First-principles data

## the reaction Ir(cyclo[C(CHCH3)CHCHCHCH])* → Ir* + cyclo[C(CHCH3)CHCHCHCH]* on Si-terminated IrSi(011) (axes b < a < c)
RPBE//rev-vdW-DF2 results
remark: this method puts whole depositions too far uphill
reaction energy (each species adsorbed separately): 1.73 eV

## sphalerite-structure AlN:(Mg,Hf) with 12.5 at.% Mg and 12.5 at.% Hf relative to all cations, stress-free, Al₃₆Mg₆Hf₆N₄₈ SQS supercell, one configuration
r2SCAN+rVV10 results
effective coordination number of Al: 4.0
mean bond length of Al: 1.902 Å
effective coordination number of Hf: 4.0
mean bond length of Hf: 2.031 Å
effective coordination number of Mg: 4.0
mean bond length of Mg: 2.056 Å

## a free-standing (110) film of 16 cation layers cut from polar orthorhombic (Pca21) ZrO2, polar axis c, bare
LDA on r2SCAN+rVV10 geometries results
remark: not checked against measurements
surface energy (mean of both faces): 1.72 J/m2
energy relative to the bulk monoclinic (P21/c) phase: 289.5 meV per cation
energy of the crystal that it was cut from relative to the bulk monoclinic (P21/c) phase: 40.1 meV per cation
magnitude of the difference between its faces' vacuum levels: 0.02 eV

## o-hafnium(IV) oxide [Pca2₁, no. 29], H at an interstitial site (Hᵢ), charge -1, C1 symmetry, local vibrational mode: the highest of 3
HSE06 at r2SCAN's lattice results
harmonic wavenumber (96-site cell, one k-point): 1589 cm-1